Within WC, a nanosheet of MoWS₃Te (under an in-plane biaxial strain of +1.6%) (remark: doubtful) is found to have a conduction band minimum below the vacuum level of 4.7 eV.

Within PBEsol, a nanosheet of Sb₄SSeTe₄ (-2% uniaxial strain along the shortest lattice vector) (remark: doubtful) is found to have a conduction band minimum below the vacuum level of 4.0 eV.

Within PBEsol, a nanosheet of germanium(II) oxide (GeO) is found to have a conduction band minimum below the vacuum level of 3.5 eV.

A nanosheet of GaIn₃Te₄ (ε = +1.5% along the shortest lattice translation, zero transverse strain) was studied in HSE06@PBE, where its conduction band minimum below the vacuum level equals 3.9 eV.

A nanosheet of Zr₃TeSeS₄ was studied in PBEsol, where its conduction band minimum below the vacuum level equals 5.2 eV.

A nanosheet of MoWO₆ (under an in-plane biaxial strain of +1%) was studied in SCAN (remark: doubtful), where its conduction band minimum below the vacuum level equals 7.4 eV.

Within LDA, a nanosheet of Zr₂S₃Se is found to have a conduction band minimum below the vacuum level of 5.5 eV.

Within r2SCAN, a nanosheet of ZrHf₄Se₁₀ (under an in-plane biaxial strain of +1.5%) is found to have a conduction band minimum below the vacuum level of 4.9 eV.

A nanosheet of tin(IV) sulfide (SnS₂) was studied in PBEsol+D3(BJ), where its conduction band minimum below the vacuum level equals 5.2 eV.

Within HSE06, a nanosheet of CrWO₆ (remark: doubtful) is found to have a conduction band minimum below the vacuum level of 8.1 eV.

A sheet of GeSb2Te4 (+2% uniaxial strain along a shortest lattice vector, other dimensions held) was studied in HSE06@PBE (remark: doubtful), where its conduction band minimum below the vacuum level equals 4.7 eV.

Within HLE17, a nanosheet of indium trichloride (InCl₃) is found to have a conduction band minimum below the vacuum level of 5.6 eV.